Computed values

At the transition-state theory on r2SCAN+rVV10 level, tetrakis(dimethylamido)hafnium adsorbed on a full inhibitor layer of butylphosphonic acid (bound by BuPO3H2 + OH* → PC4H10O3* + H2O; 4.7 per nm²) on a-Ta₂O₅ with a surface OH coverage of 4.7 per nm² (1.27 nm² cell) (remark: not checked against measurements; one patch of a glass that a learned potential made; the slab has a lower form; with estimated vibrations) shows a log10 of the molecular desorption rate constant in s⁻¹ at 150 °C of 11.8. At the transition-state theory on rev-vdW-DF2//r2SCAN+rVV10 level, tricarbonyl(trimethylenemethane)ruthenium adsorbed on a full inhibitor layer of pyridine (bound by pyridine + H* → C5H6N*; 1.4 per nm²), less one molecule per cell, on amorphous TiO2 with 4.1 OH per nm² (1.46 nm² cell) (remark: not checked against measurements; one patch of a glass that a learned potential made; with estimated vibrations) shows a log10 of the molecular desorption rate constant in s⁻¹ at 150 °C of 12.2. At the transition-state theory on HSE06-D3(BJ)//r2SCAN+rVV10 level, tetrakis(dimethylamido)hafnium adsorbed on a full inhibitor layer of acetylacetone (enol) (bound by Hacac + OH* → C5H7O2* + H2O; 2.8 per nm²) on wurtzite CoO(0001) with 5.7 bridging OH per nm² (a model of cobalt's native oxide) (1.40 nm² cell) (remark: not checked against measurements; with estimated vibrations) shows a log10 of the molecular desorption rate constant in s⁻¹ at 150 °C of 12.1. According to transition-state theory on HSE06-D3(BJ)//r2SCAN+rVV10, H2 adsorbed on a full inhibitor layer of benzotriazole (bound by benzotriazole + OH* → C6H4N3* + H2O; 2.1 per nm²) on a-SiO₂ with a surface OH coverage of 4.1 per nm² (1.45 nm² cell) (remark: r2SCAN+rVV10 missed its lab check on layers' densities and losses; one patch of a glass that a learned potential made; the slab has a lower form) has a log10 of the molecular desorption rate constant in s⁻¹ at 150 °C of 12.1, a log10 of the molecular desorption rate constant in s⁻¹ at 250 °C of 12.1, a log10 of the molecular desorption rate constant in s⁻¹ at 350 °C of 12.1 and a log10 of the molecular desorption rate constant in s⁻¹ at 450 °C of 12.1.